the Σ39 (752)[-111] symmetric tilt grain boundary in fcc Ir by PBEsol (remark: the same calculation in r2SCAN missed its lab check) => grain boundary energy 1.994 J/m^2
the Σ39 (752)[-111] symmetric tilt grain boundary in bcc W by PBEsol (remark: the same calculation in r2SCAN missed its lab check) => grain boundary energy 2.636 J/m^2
the Σ65 (810)[001] symmetric tilt grain boundary in fcc Al by PBEsol (remark: the same calculation in r2SCAN missed its lab check) => grain boundary energy 0.505 J/m^2
asymmetric 52.2° grain boundary (3 -4 0)/(2 -11 10) (Σ75) in fcc Cu by RPBE (remark: not checked against measurements; may depend on the cell's size) => grain boundary energy 0.76 J/m^2
Σ41 (540)[001] symmetric tilt grain boundary in bcc Mo by PBEsol (remark: the same calculation in r2SCAN missed its lab check) => grain boundary energy 1.420 J/m^2
Σ37 (750)[001] symmetric tilt grain boundary in fcc Rh by r2SCAN (remark: this method missed its lab check) => grain boundary energy 1.502 J/m^2, interface excess volume per area 0.30 Å
asymmetric 70° intergranular boundary (10 -6 -4 1)/(8 -6 -2 -9) in Ru (hcp) by RPBE (remark: not checked against measurements) => grain boundary energy 2.02 J/m^2